DFT results

| Compound | System | Method | Remark | Result |
|---|---|---|---|---|
| a-SiO2 (4.1 OH/nm²) | reaction O-H* + Mo(cht)(CO)3 → O-Mo(CO)3(cht·H)* (Mo(cht)(CO)3 = tricarbonyl(cycloheptatriene)molybdenum) at a full inhibitor layer of bis(dimethylamino)dimethylsilane (bound by SiMe2(NMe2)2 + H* → SiC4H12N* + C2H7N; 2.1 per nm²), less one molecule per cell,, 1.45 nm² cell, gas at 10 Pa | transition-state theory on HSE06-D3(BJ)//r²SCAN+rVV10 | not checked against measurements; a lower path may exist; one patch of a glass that a learned potential made; the reference layer relaxed to a lower form; the slab has a lower form; with estimated vibrations | Arrhenius Ea of the reaction from the adsorbed state at 250 °C 1.52 eV; log10 of the forward rate constant from the adsorbed state (s⁻¹) at 250 °C -2.1; log10 of the backward rate constant (s⁻¹) at 250 °C 4.4; log₁₀ of the forward reaction rate per surface site (s⁻¹) at 250 °C, back reaction ignored -8.6 |
| non-crystalline Si3N4 with 4.3 surface NH2 and 4.3 surface NH per square nanometer | reaction [C5H7O2]* + Ru(tmm)(CO)3 → [C5H7O2]Ru(tmm)(CO)2* + CO (Ru(tmm)(CO)3 = tricarbonyl(trimethylenemethane)ruthenium) at a full inhibitor layer of acetylacetone (enol) (bound by Hacac + NH2* → C5H7O2* + NH3; 3.4 per nm²), less one molecule per cell,, 1.16 nm² cell, gas at 10 Pa | transition-state theory on optB88-vdW//r²SCAN+rVV10 | not checked against measurements; an unconfirmed saddle; its edge-sharing tetrahedra may be unusually reactive; one patch of a glass that a learned potential made; the slab has a lower form; with estimated vibrations | Arrhenius Ea of the reaction from the adsorbed state at 250 °C 1.90 eV; log10 of the forward rate constant from the adsorbed state (s⁻¹) at 250 °C -4.8; log10 of the backward rate constant (s⁻¹) at 250 °C 5.8; log10 γ (γ = reaction probability per collision) at 250 °C -14.8 |